DFT results

## orthorhombic ordered Ta₀.₅Nb₀.₅Ru [Imma]
PET-OMAD-S (machine-learned potential) results
K_0: 246 GPa

## monoclinic ordered GeBiTe₁.₅Se₁.₅ [Cm]
rVV10 results
K_0: 26 GPa

## tetragonal Mg₆AgSn [P4/mmm]
SevenNet-l3i5 (machine-learned potential) results
K_0: 44 GPa

## PtB [P-3m1]
DFT (PBEsol) results
K_0: 228 GPa

## rhombohedral CsInO₂ [R3̄m]
PET-OMAD-S (machine-learned potential) results
K_0: 91 GPa

## tetragonal CaY₄ [I4/m]
DFT (PBEsol) results
K_0: 35 GPa

## orthorhombic Ag₂CdSnSe₂Te₂ [Fmm2]
DFT (PBEsol) results
K_0: 48 GPa

## tetragonal LaYNb₄Ru₆ [I4/mmm]
HSE06 hybrid DFT results
K_0: 176 GPa

## cubic Y₂AgSn [Fm3̄m]
vdW-DF-cx results
K_0: 75 GPa

## monoclinic ordered In₀.₂₅Ga₀.₂₅Al₀.₅N [Cm]
DFT (PBEsol) results
K_0: 178 GPa

## SiGeS2Se2 [P-3m1]
r²SCAN+rVV10 results
K_0: 41 GPa

## tetragonal ScRh₂NiB [P4/mmm]
DFT (PBEsol) results
K_0: 207 GPa